Calculated properties

formula  space group  system  method  remark  result  lab value
Ti6AlSiC4  P-6m2  +3% biaxial strain in the (0001) plane  GGA-PBEsol  -  a-axis length 3.139 Å; c-axis lattice parameter 17.74 Å; crystallographic density D_x 4.284 g/cm3; average nearest-neighbor distance 2.229 Å; minimum first-shell distance around Si 2.696 Å; maximum distance from Si to its first-shell neighbors 2.696 Å  unstrained Ti3Si0.5Al0.5C2 (alloy, P63/mmc): density = 4.35 g/cm³ (polycrystal, 298 K)
In2Al3BN6  Cm  on the lattice of Ga2Al3BN6  DFT-LDA  -  computed bandgap 2.14 eV  -
WPdSi  I4mm  -  GGA-PBE  -  ΔE_f 0.00 eV atom⁻¹  -
Zr3Ga2  P4/mbm  -0.75% biaxial strain in the (001) plane  GGA-PBEsol  doubtful  strain energy per atom 1.250 meV atom⁻¹  -
ordered WS0.25Se1.75  P3m1  +2.4% biaxial strain in the (0001) plane  rev-vdW-DF2  -  harmonic mean of the directional hole effective masses 0.891 m0; strain energy per atom 15.80 meV atom⁻¹; average of the two in-plane principal stresses (tension taken as positive) 5.099 GPa  -
ordered In0.125Al0.875N  Cm  on the lattice of GaAl7N8  GGA-PBEsol  -  computed bandgap 2.80 eV  -
Bi2AuCuS4  Pm  +1.5% biaxial strain in the (001) plane  GGA-PBEsol  -  strain energy per atom 3.138 meV atom⁻¹; average of the two in-plane principal stresses (tension taken as positive) 1.543 GPa  -
Ag2FCl  P4/mmm  -  LAK  -  computed min. direct gap 2.813 eV  -
RuCo2Si6  P-3m1  -  rev-vdW-DF2  -  cell volume per atom 13.5 Å3/atom  -
TiSnF8  -  isolated sheet  GGA-PBEsol  -  computed min. direct gap 3.846 eV  -
TaW  Cmmm  -3.6% biaxial strain in the (100) plane, other dimensions held  EAM (force field)  -  strain energy per atom 82.39 meV atom⁻¹; average of the two in-plane principal stresses (tension taken as positive) -23.46 GPa  -
SbFeO3  R3c  +2.25% shear strain between [11-20] and [0001]  PBE+U  -  net spin moment 0.00 μ_B/atom  -
ZrSeTe  -  isolated sheet, +2% uniaxial strain in its plane, at right angles to a shortest lattice vector  r²SCAN  -  work function 4.94 eV  -
Cd2Be2S3Te  P3m1  -  HSEsol  -  computed min. direct gap 0.316 eV  -
Ca3CrFeO6  R-3c  -  PBE+U  -  ΔE_f -2.75 eV atom⁻¹  -
MgCu3O4  Cm  -  GGA-PBE  -  DOS near E_F (about ±0.2 eV) 1.014 states/eV per atom  -
Hg3S2Se  P-3m1  -  PET-OMAD-S (machine-learned potential)  -  wavenumber of the lowest-lying optical phonon at the Brillouin zone centre (negative if imaginary) -92.07 1/cm  -
MoVS4  P-6m2  -0.5% biaxial strain in the (0001) plane  PBE+D3(BJ)  -  a-axis length 3.129 Å; c-axis lattice parameter 11.83 Å; crystallographic density D_x 4.554 g/cm3; average nearest-neighbor distance 2.368 Å; minimum first-shell distance around Mo 2.394 Å; maximum distance from Mo to its first-shell neighbors 2.394 Å  -
CaLaCu4Ge4  C2/m  -  PET-OMAD-S (machine-learned potential)  -  ΔE_f -0.50 eV atom⁻¹  -
HfPtSi  F-43m  -  GW (G₀W₀@PBE)  -  computed bandgap 1.63 eV  -
AgScV2O6  P4/mmm  -  PET-OMat-S (machine-learned potential)  without LO-TO splitting  top zone-centre optical mode 803 1/cm  -
CrVO4-type vanadium(III) orthophosphate  -  -  GGA-PBE  not the ground state  ΔE_f -2.20 eV atom⁻¹  -
ordered Cd0.5Zn0.5O  P3m1  -  HSE  -  computed bandgap 1.47 eV  -
TiCoNiAl  P4mm  -  LAK  doubtful: it includes the strain energy of another functional's geometry  ΔE_f -0.46 eV atom⁻¹  -